{"compound": "am-InGaZnO4", "system": "O atom (of a hydroxyl; neighbours Ga at 1.95 Å (which has 4 O), Ga at 1.95 Å (5 O); H at 0.976 Å; 0.98 Å from the defect) at interstitial H (charge -1; as a hydroxyl; nearest metals Ga at 2.4 Å, Ga at 2.5 Å, Zn at 2.8 Å, Ga at 2.9 Å and Ga at 3.1 Å)", "method": "LAK ΔSCF on r²SCAN geometries", "remark": "a learned potential made the glass; metals trap two of the electrons, and in HSE06 such forms are almost never as stable as charge +1; without the cell's charged background, about 0.2 eV higher per unit of positive charge", "O 1s core-level binding energy shift relative to the O average in the defect-free film [eV]": 2.33}